{"compound": "La6Ag5Zn", "space_group": "Immm", "method": "DFT (r2SCAN)", "wavelength of the dip in R(λ) [nm]": 580, "reflectivity at the dip [%]": 52}
{"compound": "Ti₂Ni₂AlBi", "space_group": "I-42d, #122", "method": "hybrid DFT (HSE06)", "calculated direct band gap [eV]": 0.66, "calculated band gap with SOC [eV]": 0.66, "calculated SOC-corrected minimum direct gap [eV]": 0.66}
{"compound": "Y₃Ru₂Ga", "space_group": "P4/mmm, #123", "method": "DFT (r2SCAN)", "remark": "metallic, and in good metals electrons carry most of the heat", "electronic heat conductivity λe at 300 K by the Wiedemann–Franz–Lorenz law [W/(m·K)]": 59, "ratio of bulk modulus to shear modulus": 2.11, "vl [km s⁻¹]": 4.69, "speed of sound (transverse waves) [km s⁻¹]": 2.53, "Debye sound velocity vD [km s⁻¹]": 2.82, "Debye characteristic temperature [K]": 306, "κph,min [W/(m·K)]": 0.72}
{"compound": "RhPd2Sb4", "space_group": "C2/m", "method": "DFT (r2SCAN)", "enthalpy of formation [eV per atom]": -0.41}
{"compound": "BaZn₂Ti₂O₇", "space_group": "Imm2, #44", "method": "DFT (r2SCAN)", "G [GPa]": 37.6, "Young's modulus [GPa]": 101, "Poisson's ratio": 0.34, "ρ [g/cm³]": 5.21, "bulk modulus −V(∂P/∂V) [GPa]": 85.6, "AU": 4.9}
{"compound": "Ni₅Sn₇", "space_group": "I4mm, #107", "method": "DFT (r2SCAN)", "ε″ (interband, 3 eV)": 18, "ε″ (interband, 5 eV)": 9.1}
{"compound": "Rh2Pt6Sn", "space_group": "P42/mnm", "method": "DFT (r2SCAN)", "resistivity × MFP, worst axis [×10⁻¹⁶ Ω m²]": 9.66}
{"compound": "Pu₂P₃N₇", "space_group": "P2₁2₁2, #18", "method": "DFT (r2SCAN)", "Pu local moment [μB]": 4.42}
{"compound": "Ra₂IBrF₂", "space_group": "P4mm, #99", "method": "r²SCAN+rVV10", "electric field gradient Vzz at I [×10²¹ V/m²]": -0.38, "EFG asymmetry (I)": 0.00, "magnitude of CQ(I) [MHz]": 6.29, "maximum iodine nuclear quadrupole resonance (NQR) frequency [MHz]": 1.89, "electric field gradient Vzz at Br [×10²¹ V/m²]": -1.37, "EFG asymmetry (Br)": 0.00}
{"compound": "LaFe3Al2", "space_group": "P6/mmm", "method": "DFT (r2SCAN)", "volume-normalized absorption cross section of a small nanosphere in water (400–700 nm) [μm²/μm³]": 16, "volume-normalized absorption cross section of a small nanosphere in water (700–1350 nm) [μm²/μm³]": 4.5}
{"compound": "Cd2FeNpO6", "space_group": "P-1", "method": "r²SCAN+U", "total magnetic moment per atom [Bohr magnetons per atom]": 0.50}
{"compound": "V₁₂Rh₃Ga", "space_group": "Pmmm, #47", "method": "DFT (r2SCAN)", "electric field gradient Vzz at Ga [×10²¹ V/m²]": -0.39, "EFG asymmetry (Ga)": 0.75, "magnitude of CQ(Ga) [MHz]": 1.63, "maximum gallium nuclear quadrupole resonance (NQR) frequency [MHz]": 0.888}